First-principles data

Formula	Space group	Method	Result
Zn<sub>2</sub>AuInS<sub>4</sub>	I-42m, no. 121	r2SCAN shifted to the HSE06 gap	refractive index extrapolated to infinite wavelength 2.54; clamped-ion dielectric permittivity ε(∞) 6.45; refractive index at 589 nm 2.76; long-wavelength birefringence 0.012; refractive-index anisotropy at 589 nm 0.107; photon energy at which the direct absorption coefficient reaches 1 μm⁻¹ 1.63 eV
KNa<sub>2</sub>CuBr<sub>4</sub>	Cmcm, no. 63	r2SCAN+rVV10 shifted to the HSE06 gap	refractive index extrapolated to infinite wavelength 1.73; clamped-ion dielectric permittivity ε(∞) 3.01; refractive index at 589 nm 1.76; long-wavelength birefringence 0.021; refractive-index anisotropy at 589 nm 0.027; Abbe coefficient 33